crystal & symmetry & functional & remark & result & experiment \\
\hline
Cs3YF6 & I4/mmm & HSE06 & - & calculated smallest direct band-gap energy E$_{g}$,dir 7.32 eV; density ρ 3.77 g cm⁻³; signed distance to the hull of all other phases (positive above) 68 meV atom⁻¹ & - \\
sodium gallium tin oxide (Na$_{4}$Ga$_{2}$SnO$_{7}$) & P2$_{1}$, no. 4 & r2SCANh & - & E$_{form}$ -1.91 eV/atom & - \\
potassium copper thorium selenide (KCuThSe$_{3}$) & P2$_{1}$/m, no. 11 & r2SCAN & - & cell volume per atom 29.1 Å³/atom & - \\
thallium palladium chloride (Tl$_{2}$PdCl$_{6}$) & Fm$\bar{3}$m, no. 225 & r2SCAN & - & E$_{form}$ -0.93 eV/atom & - \\
cesium copper chloride (CsCuCl$_{2}$) & Pa$\bar{3}$, no. 205 & HSE06 & - & calculated smallest direct band-gap energy E$_{g}$,dir 4.94 eV & - \\
titanium beryllium germanide (TiBeGe) & I4/mmm, no. 139 & r2SCAN & - & E$_{form}$ -0.43 eV/atom & - \\
LiFeO$_{2}$ (lithium iron dioxide) & Cccm, no. 66 & r2SCAN & - & maximum magnetic moment on an individual atom 3.87 Bohr magnetons; saturation magnetisation μ_0M_s 0.00 T; energetic preference for ferromagnetism over the lowest-lying alternative ordering -111.1 meV per magnetic atom & LiFeO2 (tetragonal, I41/amd): ordered moment = 4.5 μB (for Fe, 77 K) \\
rubidium indium iodide (RbIn$_{4}$I$_{5}$) & P4/mmm, no. 123 & r2SCAN+rVV10 & - & density ρ 5.25 g cm⁻³; signed distance to the hull of all other phases (positive above) 53 meV atom⁻¹; cohesive energy per atom 2.55 eV/atom & - \\
WRb$_{2}$I$_{2}$Br$_{4}$ & I4/mmm, no. 139 & r2SCAN+U+rVV10 & - & E$_{form}$ -1.15 eV/atom & - \\
V-Ga compound VGa & P4/mmm, no. 123 & r2SCAN & - & E$_{form}$ -0.30 eV/atom & - \\
NdPtIn & Pnma & PBE & 4f levels left out & calculated electronic band gap 0.00 eV & - \\
zinc manganese oxide (Zn$_{2}$Mn$_{3}$O$_{8}$) & C2/m, no. 12 & PBE & - & total magnetic moment per atom 0.00 μ_B/atom & - \\